First-principles data

Formula  Symmetry  Method  Remark  E_f [eV/atom]
rhombohedral Na₂ZnGeCl₆  R3  r2SCAN meta-GGA  -  -1.49
monoclinic AlIn₃Te₈  Cm  optPBE-vdW  doubtful: it includes the strain energy of another functional's geometry  -0.18